Calculated properties

trigonal Sn2As2Se5 (P-3m1, No. 164), substitutional Bi on the Se site (next to 3 As), 1 in 20; r2SCAN+rVV10 (remark: doubtful: the cells may differ in a second way, such as a distortion that only some of them made, so their differences needn't come from the stated change); substitution energy -0.13 eV
tetragonal Ti3ZnAl2 (P4/mmm, No. 123); r2SCAN; lattice constant a 2.796 Å; lattice constant c 12.08 Å
mitrofanovite Pt3Te4, substitutional Ag on the Pt site (next to 3 Pt and 3 Te), 1 in 12; PBEsol; density of states within about 0.4 eV of the Fermi level 0.342 states/eV per atom
tetragonal Ag5Cu(110) surface (P4/mmm, No. 123), 6.0 Å film; EAM (force field); surface energy 1.04 J/m²
CoAlCl6, 2D sheet; HISS; electron affinity 4.90 eV
tetragonal FrRb2Au3 (P4/mmm, No. 123), neutral Fr vacancy, 24-atom cell; PBEsol; calculated gap between filled and empty levels 0.000 eV
zincblende ZnS (F-43m, No. 216), substitutional Co on the Zn site, 1 in 27; PBEsol; calculated widest gap near the Fermi level 0.845 eV; calculated gap between filled and empty levels 0.845 eV [experiment: undoped ZnS (zincblende, F-43m): band gap 3.8 eV (direct)]
trigonal Hf4ZrS6Se4 (P3m1, No. 156); r2SCAN+D3(BJ); calculated widest gap near the Fermi level 0.881 eV; calculated gap between filled and empty levels 0.881 eV
Pd5Zn4Al (P4/mmm), (110) surface, 4.4 Å film; PBEsol; density of states within about 0.2 eV of the Fermi level 0.416 states/eV per atom
ZrV2Mn (Immm); PBEsol+DMFT; largest lasting moment of a d shell in the paramagnet 0.352 μB; largest instantaneous moment of a d shell 1.961 μB; mass enhancement of the quasiparticles 1.348
cubic TiRuIrAl (F-43m, No. 216); r2SCAN; volume 13.9 Å³ per atom
trigonal CoNiCu2(11-20) surface (P3m1, No. 156), 7.4 Å film; PBEsol; mean distance to the nearest neighbour 2.384 Å; distance between the film's outermost nuclei 6.147 Å; shortest distance between two atoms 2.298 Å
PbCGe2Si6 (Cm); rVV10 (remark: doubtful: it includes the strain energy of another functional's geometry); formation energy 0.32 eV per atom
tetragonal YCoIn5 (P4/mmm, No. 123); HSE06; density of states within about 0.4 eV of the Fermi level 0.304 states/eV per atom
tetragonal MgLa2InN (P4/mmm, No. 123), substitutional Cd on the Mg site, 1 in 6; LDA; density of states within about 0.4 eV of the Fermi level 0.490 states/eV per atom
tetragonal MgTi(101) surface (P4/nmm, No. 129), 8.2 Å film; r2SCAN; mean distance to the nearest neighbour 2.779 Å; distance between the film's outermost nuclei 6.869 Å; shortest distance between two atoms 2.658 Å
Heusler ZrCo2Al(110) surface, 8.5 Å film; HSE12s; calculated band gap 0.00 eV
TiNb2Si2 (P4/mbm); r2SCAN; volume 15.5 Å³ per atom
monoclinic GaS (C2/m, No. 12); LDA; mean electron effective mass 0.28 electron masses
V6Ge2P (P31m), neutral V vacancy (14-fold site), 27-atom cell; r2SCAN+D3(BJ); density of states within about 0.4 eV of the Fermi level 0.731 states/eV per atom
orthorhombic Hf2Ta2C3N (Pmmm, No. 47), neutral Ta vacancy, 32-atom cell; r2SCAN; mean outward shift of the defect site's first shell of neighbours 0.116 Å; largest shift of a host atom 0.156 Å
orthorhombic CdHg4Se3STe (C2221, No. 20); HSE06 (remark: doubtful: it includes the strain energy of another functional's geometry); energy of mixing from CdHg4Se4Te and CdHg4S4Te in the I-4m2 structure 6.104 meV/atom
rhombohedral K4PtP2 (R-3m, No. 166), neutral Pt-on-P antisite, 28-atom cell, from the pure elements; BEEF-vdW (remark: doubtful: it includes the strain energy of another functional's geometry); formation energy 1.33 eV
hexagonal Mg3PtGa3Ge2 (P-62m, No. 189); LDA; density of states within about 0.4 eV of the Fermi level 0.205 states/eV per atom